Relaxed structures from a DFT study of the reaction MoO2F2* → MoO2F* + F* on Mo(110) precovered with 10.7 CO per nm²

They can include metastable forms and reference structures, such as a clean host or a free molecule. Learned potentials proposed many of the starting structures, and made any amorphous part.

A slab (C12Mo64O12), relaxed in rev-vdW-DF2 with the first 32 atoms held:
88
Lattice="10.9074 0 0 -3.6358 10.2836 0 0 0 25" pbc="T T F"
Mo 0 0 6
Mo 2.727 0 6
Mo 5.454 0 6
Mo 8.181 0 6
Mo -0.909 2.571 6
Mo 1.818 2.571 6
Mo 4.545 2.571 6
Mo 7.272 2.571 6
Mo -1.818 5.142 6
Mo 0.909 5.142 6
Mo 3.636 5.142 6
Mo 6.363 5.142 6
Mo -2.727 7.713 6
Mo 0 7.713 6
Mo 2.727 7.713 6
Mo 5.454 7.713 6
Mo 0.909 1.285 8.226
Mo 3.636 1.285 8.226
Mo 6.363 1.285 8.226
Mo 9.089 1.285 8.226
Mo 0 3.856 8.226
Mo 2.727 3.856 8.226
Mo 5.454 3.856 8.226
Mo 8.181 3.856 8.226
Mo -0.909 6.427 8.226
Mo 1.818 6.427 8.226
Mo 4.545 6.427 8.226
Mo 7.272 6.427 8.226
Mo -1.818 8.998 8.226
Mo 0.909 8.998 8.226
Mo 3.636 8.998 8.226
Mo 6.363 8.998 8.226
Mo 2.74 0.018 10.42
Mo -0.904 2.567 10.444
Mo 1.838 2.61 10.432
Mo 9.094 5.124 10.44
Mo 0.893 5.17 10.43
Mo 10.901 0.004 10.474
Mo 7.292 2.547 10.459
Mo 4.576 2.581 10.463
Mo 6.374 5.128 10.467
Mo 3.626 5.159 10.467
Mo -0.005 7.707 10.467
Mo 2.709 7.727 10.46
Mo 5.443 7.722 10.478
Mo 8.183 7.698 10.463
Mo 1.828 10.266 10.468
Mo 4.54 10.281 10.454
Mo 2.7 3.847 12.593
Mo 5.446 3.858 12.588
Mo 4.545 6.389 12.602
Mo 7.273 6.406 12.612
Mo 6.348 8.982 12.643
Mo 0.854 1.219 12.686
Mo 3.599 1.285 12.679
Mo 6.362 1.292 12.7
Mo 9.06 1.261 12.707
Mo -0.04 3.814 12.651
Mo 8.209 3.851 12.704
Mo -0.882 6.43 12.712
Mo 1.784 6.383 12.707
Mo -1.849 8.934 12.669
Mo 0.877 9.01 12.707
Mo 3.611 8.974 12.797
C -2.584 7.794 14.221
C 2.688 2.046 14.334
C 2.784 5.715 14.343
C 4.852 8.145 14.266
C 0.197 0.398 14.428
C 5.535 2.007 14.411
C 7.356 4.534 14.413
C -0.08 9.502 14.452
C 8.366 1.523 14.605
C -0.056 6.369 14.59
C 2.704 9.397 14.577
C -0.202 3.472 14.665
O 8.058 7.518 15.342
O 2.456 2.335 15.445
O 3.218 5.445 15.399
O 5.158 7.831 15.363
O 0 0.09 15.539
O 5.317 2.316 15.516
O 6.979 4.783 15.489
O -0.387 9.628 15.57
O 8.186 1.584 15.748
O 0.153 6.409 15.73
O 2.51 9.522 15.716
O -0.27 3.351 15.809
